Computed values

surface decomposition of CH2N* to HCN* + H* on the Si termination of Mo3Si(110) | optB88-vdW//rev-vdW-DF2 (remark: the same calculation in rev-vdW-DF2 missed its lab check) | activation energy from the adsorbed reactant 1.25 eV
amorphous HfO2 with 6.7×10¹⁴ OH/cm², bis(cyclopentadienyl)dimethylhafnium adsorbed on a full inhibitor layer of trimethoxy(propyl)silane (bound by Si(nPr)(OMe)3 + H* → SiC5H13O2* + CH4O; 2.5 per nm²), less one molecule per cell,, 1.19 nm² cell, gas at 10 Pa | transition-state theory on r2SCAN+rVV10 (remark: not checked against measurements; one patch of a glass that a learned potential made; with estimated vibrations) | log10 of the equilibrium fractional coverage of the molecular (non-dissociated) precursor state at 250 °C, ignoring its reactions -4.8